According to r²SCAN, Ag2SnGeBr6 in R3 has an enthalpy of formation of -0.70 eV per atom.
At the r²SCAN level, rhombohedral In3Al2P2Bi3 in R3m, #160 (cell parameters taken from In3Al2P2Sb3) shows a theoretical band-gap energy of 0.00 eV.
According to HSE, hexagonal YZnP in P-6m2, #187 (cell parameters taken from YCuP) has a theoretical band-gap energy of 0.00 eV.
According to PET-OMAD-S (machine-learned potential), Cu2ZnSnSe2Te2 in Fmm2 has a bulk elastic modulus of 56 GPa.
According to GGA-PBEsol, triclinic Al2Si2S3O3 in P1, #1 has a mean atomic volume of 14.3 A^3/atom.
According to mBJ, α-quartz GeO2 (shear strain of +4.5% between the [1-100] and [11-20] directions) has a theoretical min. direct gap of 5.874 eV. In the lab, unstrained GeO2 (hexagonal, quartz type, P3121) shows a band gap of 6.6 eV.
At the r²SCAN level, tetragonal Cu4As in I4/m, #87 (+2.4% strain applied along the [110] axis) shows a c-axis length of 3.670 angstrom, a ρ of 8.689 g/cm3, a mean nearest-neighbour distance of 2.545 angstrom, a shortest As–neighbor distance in the first coordination shell of 2.549 angstrom, a distance from arsenic to the furthest atom in its first coordination sphere of 2.660 angstrom and a mean ε_trans of -0.892 %.
According to LDA, trigonal YAgSe2 in P-3m1, #164 has a direction-averaged hole mass mh (harmonic mean) of 0.261 m0, an arithmetic mean of the Voigt and Reuss shear moduli of 27.58 GPa, a Hill-averaged Young's modulus of 73.92 GPa, a C11 of 118.4 GPa and a C12 of 53.85 GPa.
According to GLLB-SC, Ba2ReH7 in Cm has a theoretical min. direct gap of 3.305 eV.
According to r²SCAN, Hf4CB3 in Pm-3m has an enthalpy of formation of -0.62 eV per atom.
According to PET-OMat-S (machine-learned potential), monoclinic Cd5ZnS4Se2 in Cm, #8 has an arithmetic mean of the Voigt and Reuss shear moduli of 17.88 GPa, a Hill-averaged Young's modulus of 48.08 GPa, a Poisson's ratio (Hill) of 0.344, a vL (polycrystal) of 3.956 km s⁻¹, a polycrystalline transverse sound velocity of 1.927 km s⁻¹ and a Debye temperature from elastic constants of 216.9 K.
According to GAM, monoclinic Si2SO3 in C2, #5 has a mean high-frequency relative permittivity of 2.754 and a direction-averaged n(0) of 1.660.